DFT results

Compound, Symmetry, System, Theory, Remark, Result
AuNb5, Cmmm, "(100) facet, 9.2 Å slab", DFT-LDA, -, DOS near EF (about ±0.2 eV) 1.178 states/eV per atom
AgAu5, -, "film, in (10-10) orientation,, thickness ≈ 9 Å, indexed as {11-20} in the underlying hexagonal cell", HSE06 hybrid DFT, -, DOS near EF (about ±0.2 eV) 0.217 states/eV per atom
Cu2AgRu, P3m1, "(11-20) facet, 6.6 Å slab", DFT (PBEsol), -, DOS near EF (about ±0.2 eV) 0.728 states/eV per atom; maximum atom-resolved spin moment 0.000 μB
BiSr2F2, -, "film, in (101) orientation,, approximately 8 Å thick, indexed in the ordered unit cell, with Cl on the outermost F sites", DFT-LDA, -, DOS near EF (about ±0.2 eV) 0.312 states/eV per atom
Nb2Hf2CN3, P2/m, "(110) facet, 5.3 Å slab", HISS, -, DOS near EF (about ±0.2 eV) 0.178 states/eV per atom
ZnRh5Mo4, P4/mmm, -, DFT (PBEsol), -, DOS near EF (about ±0.2 eV) 0.552 states/eV per atom; polycrystalline shear modulus in the Voigt-Reuss-Hill approximation 144.5 GPa; Hill-averaged Young's modulus 367.9 GPa; elastic tensor component C11 528.8 GPa; elastic tensor component C12 102.4 GPa; elastic tensor component C13 191.6 GPa
Al2NiTi, -, "film, in (001) orientation,, approximately 12 Å thick, indexed in the ordered unit cell, with Ag on the outermost Al sites", DFT (PBEsol), -, DOS near EF (about ±0.2 eV) 0.601 states/eV per atom
BaZnGe, -, "(11-20) film, about 9 Å thick", DFT (PBEsol), -, DOS near EF (about ±0.2 eV) 0.184 states/eV per atom
Nb5Mo4, P-3m1, "(0001) surface, 8.3 Å film", BEEF-vdW, -, DOS near EF (about ±0.2 eV) 0.845 states/eV per atom
Al3NiPt2Hf3, P-62m, "(10-10) facet, 6.1 Å slab", DFT (PBEsol), doubtful, DOS near EF (about ±0.2 eV) 0.866 states/eV per atom
NiPdTaTe3, P21/m, "two-dimensional structure, 1 monolayer", HSE06+D3(BJ), -, DOS near EF (about ±0.2 eV) 0.191 states/eV per atom
TaMoS4, Pc, "sheet, 1 layer", rVV10, -, DOS near EF (about ±0.2 eV) 0.528 states/eV per atom
ScAu3, Pmmn, "(100) surface, 7.2 Å film", HSE03, -, DOS near EF (about ±0.2 eV) 0.316 states/eV per atom
SnAuPdSb, P3m1, -, DFT (PBEsol), -, DOS near EF (about ±0.2 eV) 0.390 states/eV per atom; mean Fermi velocity ⟨vF⟩ 8.775 10⁵ m/s; polycrystalline shear modulus in the Voigt-Reuss-Hill approximation 30.05 GPa; Hill-averaged Young's modulus 82.35 GPa; elastic tensor component C11 137.6 GPa; elastic tensor component C12 96.33 GPa
NiCo5Ir, I4mm, "(100) facet, 3.8 Å slab", DFT (PBEsol), -, DOS near EF (about ±0.2 eV) 1.467 states/eV per atom; electron spin polarization in an energy window around EF -59.75 %; maximum atom-resolved spin moment 1.935 μB
Mo4Nb, Fmmm, "(010) facet, 6.7 Å slab", DFT (PBEsol), -, DOS near EF (about ±0.2 eV) 0.969 states/eV per atom
La2Rh2Pd, -, "(100) film, about 9 Å thick (on the ordered crystal's own axes), with Lu for the outermost La", PBEsol+U, -, DOS near EF (about ±0.2 eV) 0.775 states/eV per atom
CuPd8, -, "film, in (110) orientation,, approximately 12 Å thick, {100} in cubic notation", r2SCAN meta-GGA, -, DOS near EF (about ±0.2 eV) 1.495 states/eV per atom
NiScC2, -, "film, in (100) orientation,, thickness t ≈ 8 Å", HSE06 hybrid DFT, -, DOS near EF (about ±0.2 eV) 0.272 states/eV per atom
Sn6Mg5Ca, C2/m, "(010) facet, 21.5 Å slab", HSE06 hybrid DFT, -, DOS near EF (about ±0.2 eV) 0.388 states/eV per atom
Zn2Rh4Sr3, -, "film, in (001) orientation,, film thickness ~8 Å, plane indexed on the ordered lattice", DFT (PBEsol), -, DOS near EF (about ±0.2 eV) 1.006 states/eV per atom
In2AuPd, P4/mmm, -, HSE12, -, DOS near EF (about ±0.2 eV) 0.203 states/eV per atom; mean Fermi velocity ⟨vF⟩ 12.94 10⁵ m/s
Zn4Cu5Ag, P4/mmm, -, HSE06 hybrid DFT, -, DOS near EF (about ±0.2 eV) 0.214 states/eV per atom
Ru3Cr, Pmmn, -, r2SCAN+rVV10, -, DOS near EF (about ±0.2 eV) 0.957 states/eV per atom